Simulation summary

Task: estimate the hybrid DFT (HSE06) result for PbSn3Se4 [Pm].
Answer: calculated energy band gap 0.84 eV

Task: estimate the DFT-PBEsol result for InKSbH [R3m, No. 160].
Answer: calculated energy band gap 0.82 eV